Simulation summary

When a $\mathrm{Cr_{i}}$-$\mathrm{In_{Si}}$ pair in diamond cubic Si (charge +1, spin 2, about Cs symmetry, nucleus: Si with 4 Si at 2.33 to 2.41 Å and 1 Cr at 2.56 Å, 2.56 Å from the atom with the most spin) is calculated with r²SCAN on HSE06 geometries (remark: the isotropic part lacks core polarization), the isotropic ²⁹Si hyperfine coupling a is 8.06 MHz and the axial ²⁹Si hyperfine coupling b (A∥ = a + 2b) is 0.84 MHz. When a $\mathrm{F_{i}}$-$\mathrm{Al_{Si}}$ pair in 4H-SiC (P6$_3$mc) (4H polytype, charge -1, spin 1/2, on the hexagonal site of Si, about C1 symmetry, nucleus: Si with 1 F at 1.83 Å and 4 C at 1.90 to 1.93 Å, 1.9 Å from the atom with the most spin) is calculated with r²SCAN on HSE06 geometries (remark: this charge is never the stable one; the isotropic part lacks core polarization), the isotropic ²⁹Si hyperfine coupling a is 20.1 MHz and the axial ²⁹Si hyperfine coupling b (A∥ = a + 2b) is 0.97 MHz. When vanadium incorporated on the Si sublattice in beta-Si$_3$N$_4$ (charge -2, spin 3/2, about Cs symmetry, nucleus: Si with 4 N at 1.64 to 1.75 Å, 3.14 Å from the atom with the most spin) is calculated with r²SCAN on HSE06 geometries (remark: the isotropic part lacks core polarization), the isotropic ²⁹Si hyperfine coupling a is -7.86 MHz and the axial ²⁹Si hyperfine coupling b (A∥ = a + 2b) is 0.51 MHz. We ran DD-PBE0 on HSE06 geometries on Os on Si's site in alpha-quartz SiO2 (P3221) (charge -1, spin 3/2, about C2 symmetry, nucleus: Si with 4 O at 1.60 to 1.63 Å, 3.01 Å from the atom with the most spin, mean of 2 alike) (remark: the isotropic part lacks core polarization) and found that its isotropic ²⁹Si hyperfine coupling a is -2.79 MHz and its axial ²⁹Si hyperfine coupling b (A∥ = a + 2b) is -0.76 MHz. We ran PBEsol on HSE06 geometries on P on Ge's site next to Sb on Si's site in zinc-blende SiGe (F-43m) (an ordered alloy, charge +1, spin 1/2, about C3v symmetry, nucleus: Si with 4 Ge at 2.39 to 2.40 Å, 9.64 Å from the atom with the most spin, mean of 3 alike) (remark: rough, as it's sensitive to the k-mesh; the isotropic part lacks core polarization) and found that its isotropic ²⁹Si hyperfine coupling a is -20.5 MHz and its axial ²⁹Si hyperfine coupling b (A∥ = a + 2b) is -0.24 MHz.